First-principles data

Formula, Symmetry, Functional, Formation energy [eV atom⁻¹], experimental value
NiSn, P63/mmc, GGA-PBEsol, -0.31, NiSn (phase not stated): formation enthalpy -62.7 kJ/mol (298 K)